Simulation summary

Within r²SCAN, C$_{2}$GeTa$_{2}$Zr$_{5}$ (I4/mmm) (remark: doubtful: the cell and its end members may not have kept one structure) is found to have an excess enthalpy over a mechanical mixture of Pm$\bar{3}$m Zr$_{3}$TaC and Pm$\bar{3}$m Ge$_{3}$TaC of -69.77 meV per atom.